DFT results

the reaction Ru(cymene)(chd)* → Ru(cyclo[C(CH(CH3)2)CHCHC(CH2)CHCH])(chd)* + H* on Ru(0001) precovered with 3.8 NH per nm² (1.59 nm² cell, chd: 1,3-cyclohexadiene, cymene: p-cymene) was studied in rev-vdW-DF2, where its TS C···H distance (bond cleavage) equals 1.43 Å, its magnitude of the TS imaginary frequency with the slab atoms held fixed equals 845 cm-1, its q_Bader(ads) at the TS equals -0.24 e and its ΔE_ZPE‡ for the forward reaction equals -0.23 eV. Within rev-vdW-DF2, the reaction Mo(C6H6)2* → Mo(cyclo[CCHCHCHCHCH])(C6H6)* + H* on Mo(110) precovered with 4.6 O per nm² (1.75 nm² cell) is found to have a TS C···H distance (bond cleavage) of 1.65 Å, a magnitude of the TS imaginary frequency with the slab atoms held fixed of 1091 cm-1, a q_Bader(ads) at the TS of -0.78 e and a ΔE_ZPE‡ for the forward reaction of -0.17 eV. the bond scission of adsorbed CH3CHCHCH2 that gives CH2CHCHCH2* and H* on iridium (211) was studied in rev-vdW-DF2, where its TS C···H distance (bond cleavage) equals 1.50 Å, its magnitude of the TS imaginary frequency with the slab atoms held fixed equals 843 cm-1, its q_Bader(ads) at the TS equals -0.06 e and its ΔE_ZPE‡ for the forward reaction equals -0.14 eV. Within rev-vdW-DF2, the reaction N(CH3)2* + O* → CH3NCH2* + OH* on Cu(111) is found to have a TS C···H distance (bond cleavage) of 1.27 Å, a length of the forming H-O bond in the transition state of 1.36 Å, a magnitude of the TS imaginary frequency with the slab atoms held fixed of 1134 cm-1, a q_Bader(ads) at the TS of -0.95 e and a ΔE_ZPE‡ for the forward reaction of -0.14 eV. Within rev-vdW-DF2, the reaction Rh(cod)(Cp)* → Rh(cyclo[CCHCHCHCH])(cod)* + H* on Rh(111) precovered with 3.8 NH per nm² (1.57 nm² cell, cod: 1,5-cyclooctadiene) is found to have a TS C···H distance (bond cleavage) of 1.54 Å, a magnitude of the TS imaginary frequency with the slab atoms held fixed of 724 cm-1, a q_Bader(ads) at the TS of -0.06 e and a ΔE_ZPE‡ for the forward reaction of -0.23 eV.